wz-AlN:Mg,Ta with 4.17% Mg and 2.08% Ta as percentages of all cation sites (σ = 0, Al45Mg2TaN48 SQS (one configuration), homogeneous P reversal, wurtzite → h-BN-like → inverted wurtzite) was studied in DFT-r2SCAN (remark: the same calculation in r2SCAN+rVV10 missed its lab check; real films switch at far lower fields), where its intrinsic coercive field from the maximum slope of the switching path, forward equals 28.1 MV/cm and its intrinsic coercive field from the maximum slope of the switching path, backward equals 28.6 MV/cm.
Within optB88-vdW//rev-vdW-DF2, H abstraction from SiH4* forming SiH3* and H* on Rh(111) functionalized with 1.9 acac per nm² (1.57 nm² cell, acac: acetylacetonate) (remark: the same calculation in rev-vdW-DF2 missed its lab check on clean surfaces' barriers; an adsorbed state may be short-lived; it may split as it lands; the saddle is mainly another motion than the bond's breaking) is found to have an activation energy (Ea) relative to the adsorbed reactant state of 0.05 eV.
Within ωB97M(2)//PBE0-D3(BJ), the gas-phase reaction Sc(NMe2)3 → ScH(NMe2)2 + MeN=CH2 (remark: not checked against measurements; the saddle lies below the separated products) is found to have an enthalpy of activation, ΔH‡, at T = 298 K for one step of 112.2 kJ/mol.
Within r2SCAN-D4//ωB97X-D3(BJ), the PI2⁺ + I + 2e⁻ channel in electron ionization of gaseous PI3 (remark: not checked against measurements) is found to have a thermochemical threshold at 0 K of 9.93 eV.
N at an interstitial site (N(i)) in quartz (SiO2) (No. 154) (total magnetic moment 0 μB for q = +1 and 1 μB for q = 0) was studied in HISS + one-dimensional multiphonon theory with HSE06 coupling (remark: depends on where the coupling is taken; such values missed their lab check badly, and real capture can be far faster), where its hole trapping cross-section at 300 K, direct multiphonon mechanism, trap charge 0 before capture equals 2.3e-17 cm².
Within DFT-PBEsol, wurtzite AlN with Sr on 12.5% of the cation sites and Zr on 12.5% of the cation sites (stress-free, one quasi-random Al36Sr6Zr6N48 cell) (remark: the same calculation in r2SCAN+rVV10 missed its lab check) is found to have an ε∞ (E ⊥ c) of 5.57 and an ε∞ (E ∥ c) of 5.76.
Within transition-state theory on HSE06-D3(BJ)//r2SCAN+rVV10, the reaction N-HfCl(NH2)2* + NH3 → N-Hf(NH2)3* + HCl (co-reactant's ligand exchange; following N-H* + HfCl4 → N-HfCl3* + HCl and then N-HfCl3* + NH3 → N-HfCl2(NH2)* + HCl and then N-HfCl2(NH2)* + NH3 → N-HfCl(NH2)2* + HCl; the grafted Hf is bonded to one N and three NH2 of the surface) on β-Si3N4(0001) with 6.0 NH2 and 6.0 NH per nm² (1.50 nm² cell) (remark: r2SCAN+rVV10 missed its lab check on barriers; the products lie above the transition state) is found to have a log10 of the reaction rate per free site in s⁻¹ from the gas at 1 Torr and 100 °C of -4.5, a log10 of the reaction rate per free site in s⁻¹ from the gas at 1 Torr and 200 °C of -3.1, a log10 of the reaction rate per free site in s⁻¹ from the gas at 1 Torr and 300 °C of -2.1, a log10 of the reaction rate per free site in s⁻¹ from the gas at 1 Torr and 400 °C of -1.4, a lg(k/s⁻¹), adsorbed state → TS, at 100 °C of -0.5 and a lg(k/s⁻¹), adsorbed state → TS, at 200 °C of 2.1.
Within r2SCAN+rVV10, MeOH adsorbed on bare bixbyite Y2O3(111) (coverage 0.52 per nm², reacted: split into CH3O (on Y) and H (on O), 1 O-H bond opened) (remark: other products may be lower) is found to have a reactive adsorption energy from the gas (negative if exothermic) of -2.45 eV.
Within LAK on r2SCAN geometries, an O atom (bonded to 1 In, 2 Ga and 1 Zn at 1.87 to 2.49 Å) in amorphous InGaZnO4 (defect-free, quenched sample 3) (remark: such values missed their lab check; a learned potential made the glass; the sign means little, as η is near 1) is found to have a ¹⁷O quadrupole coupling constant (C_Q) of 2.93 MHz.
Within PBE0-D3(BJ)//ωB97X-D3(BJ), the dissociative (e,2e) reaction of gas-phase LaF leading to F⁺ and atomic La (remark: not checked against measurements; includes a large, rough spin-orbit shift; an atom's spin-orbit lowering may be too small) is found to have a thermochemical threshold at 0 K of 23.94 eV.
Within DFT-PBEsol, Al-doped rutile TiO2 with 2 Al replacing Ti and 1 O vacancy per 8 formula units (most stable configuration found, (101)-oriented film at 50% of the strain needed to lattice-match IrO2, P1 symmetry, axes of the ideal rutile cell) (remark: not checked against measurements) is found to have a lattice constant a of 4.573 Å, a b lattice parameter of 4.511 Å, a lattice parameter c of 2.951 Å, a volume per f.u. of 30.42 Å3 and a largest deviation of α, β or γ from 90° of 1.9 deg.
Within rev-vdW-DF2//r2SCAN+rVV10, the reaction O-[C5H13O2Si]* + Hf(NMe2)4 → O-Hf(NMe2)3* + [C5H13O2Si]NMe2* (Hf(NMe2)4 = tetrakis(dimethylamido)hafnium) at a full inhibitor layer of trimethoxy(propyl)silane (bound by Si(nPr)(OMe)3 + H* → SiC5H13O2* + CH4O; 2.3 per nm²), less one molecule per cell, on hydroxylated monoclinic ZrO2(-111), with 4.5 bridging OH per nm² (1.33 nm² cell) (remark: not checked against measurements; from a constrained structure, not a true saddle; the true top may be higher) is found to have an ETS relative to the separated reactants of 0.71 eV and a surface reaction barrier starting from the adsorbed state of 2.34 eV.